DFT results

* ScBi2FeO6 in R3, No. 146, +0.5% equibiaxial strain in (0001): GGA-PBEsol lattice constant a 5.672 Å, lattice constant c 14.01 Å, density 7.847 g/cm³, mean distance to the nearest neighbour 2.062 Å, shortest distance from O to its first shell of neighbours 1.958 Å, longest distance from O to its first shell of neighbours 2.498 Å
* AgInI2 in I4/mcm, No. 140, +2% equibiaxial strain in (110): HSE06@PBE computed band gap 1.45 eV